Calculated properties

| Formula | Case | Functional | Remark | Energy penalty for substitutional occupancy by O relative to its most stable state there [eV] | Energy of the O interstitial relative to the lowest-energy O configuration there [eV] |
|---|---|---|---|---|---|
| migration of oxygen in the plane of the coincidence interface between Cu(111) and the N-terminated (111) face of TiN | 4:3 coincidence cell, rotation angle 30°, TiN strained by -2.4% and -2.4% | r2SCAN | this method missed its lab check; an idealized interface | 0.00 | 0.36 |
| O diffusion along the Σ3 (112)[1-10] symmetric tilt grain boundary in bcc Mo | - | r2SCAN | this method missed its lab check | 1.53 | 0.00 |
| O diffusion in bulk hcp Ru | - | r2SCAN | this method missed its lab check | 0.29 | 0.00 |
| O diffusion along the coincidence interface of Mo(110) with Ti-terminated TiN(111) | matched at 14:13 surface cells, rotated by 0.8°, TiN strained by 0.2% and -2.7% | RPBE | the same calculation in r2SCAN missed its lab check; an idealized interface | 1.95 | 0.00 |
| O diffusion along the coincidence interface of Cu(111) with Ta-terminated WC-type TaN(0001) | 4:3 coincidence cell, rotation angle 30°, TaN strained by -0.6% and -0.6% | PBEsol | the same calculation in r2SCAN missed its lab check; an idealized interface | 0.00 | 0.04 |
| O diffusion in bulk fcc Cu | - | PBEsol | the same calculation in r2SCAN missed its lab check | 0.25 | 0.00 |
| O diffusion along the coincidence interface of Rh(111) with two sheets of graphene | 13:16 surface unit cell match, twist angle 13.9°, graphene strain -1.6% and -1.6% | RPBE+D4 | the same calculation in r2SCAN missed its lab check; an idealized interface; its dispersion energy is unsure | 1.92 | 0.00 |
| O diffusion along the symmetrical [1-10] tilt boundary (Σ = 3, (112) boundary plane) in face-centred cubic Rh | - | PBEsol | the same calculation in r2SCAN missed its lab check | 0.84 | 0.00 |